Q: What does rev-vdW-DF2 give for SiH3SiH2 adsorbed on Ni-terminated δ-Ni2Si(100) (axes b < a < c) precovered with 2.9 CH2CHCH2 per nm² (1.05 nm² cell) (remark: the layer rearranges into a higher form than its reference, and a lower one may exist; an adsorbate has partly split)?
A: The minimum adsorbate–surface Si–Ni distance is 2.21 Å, the shortest bond between an Si atom of the adsorbate and an Si atom of the surface is 2.90 Å, the minimum adsorbate–surface H–Ni distance is 1.59 Å, the longest Si-H bond length in the adsorbate is 1.72 Å and the intra-adsorbate Si–Si bond length is 2.83 Å.